Simulation summary

r2SCAN with HSE06 band edges predicts that Ti replacing Zn in wurtzite ZnO (remark: further charges may be stable) has a (0/+) thermodynamic transition level above the valence band edge of 2.49 eV.

HSE06 gives O replacing P in arsenopyrite-type RhP2 (atomic position 4e: 0.34, 0.62, 0.13) (remark: further charges may be stable) a (0/+) thermodynamic transition level above the valence band edge of 0.38 eV and a donor ionization energy (0/+) of 0.44 eV.

DD-RSH-CAM gives V on Ge's site in Ag2GeS3 in Cmc21 an acceptor ionization energy (-/0) of 0.76 eV and a (-/0) thermodynamic transition level below the conduction band edge of 1.30 eV.

HSE06 predicts that W vacancy in WMoS4 in Amm2 (remark: further charges may be stable) has an acceptor ionization energy (-/0) of 0.24 eV, a (-/0) thermodynamic transition level below the conduction band edge of 1.29 eV, a (3-/2-) thermodynamic transition level above the valence band edge of 1.49 eV and a (3-/2-) thermodynamic transition level below the conduction band edge of 0.05 eV.

HSE06 gives Y on Ge's site next to Y on Ge's site in alpha-quartz GeO2 in P3121 (remark: Y_Ge–Y_Ge(-2) is lower with its parts further apart; Y_Ge–Y_Ge(-2) may not be converged) a (2-/0) thermodynamic transition level above the valence band edge of 3.27 eV and a (2-/0) thermodynamic transition level below the conduction band edge of 2.28 eV.

HSE06 predicts that Cr replacing Sc in half-Heusler ScAuSn has an acceptor ionization energy (-/0) of 0.02 eV, a (-/0) thermodynamic transition level below the conduction band edge of 0.29 eV, a (2-/-) thermodynamic transition level above the valence band edge of 0.26 eV and a (2-/-) thermodynamic transition level below the conduction band edge of 0.04 eV.

r2SCAN with HSE06 band edges gives the Ar interstitial in rutile (TiO2) (remark: further charges may be stable) a (0/2+) thermodynamic transition level above the valence band edge of 1.88 eV and a (0/2+) thermodynamic transition level below the conduction band edge of 1.50 eV.

PBE0 predicts that the H interstitial complexed with an Al vacancy defect in rhombohedral perovskite LaAlO3 (remark: a level of v_Al–H_i may be missing; at or just beyond a band edge in HSE06) has a (4-/2-) thermodynamic transition level above the valence band edge of 5.88 eV and a (4-/2-) thermodynamic transition level below the conduction band edge of 0.32 eV.